DFT results

amorphous oxide of Ga and Zn in the atomic ratio 5:1, O vacancy holding one H (charge 0; as H on metal; the missing O was bonded to 3 Ga; nearest metals Ga at 1.9 Å, Ga at 1.9 Å, Ga at 2.0 Å, Ga at 3.6 Å and Zn at 3.7 Å) by LAK on r2SCAN geometries (remark: not checked against measurements; a learned potential made the glass; this form is never the stable one in HSE06) => standard deviation of the whole ESR pattern from In, Ga and H hyperfine splittings 69.6 mT, standard deviation of the whole ESR pattern from In, Ga and H hyperfine splittings (without the nucleus that adds most) 48.9 mT, participation ratio of the spin (as a share of a cell of about 170 atoms) 0.041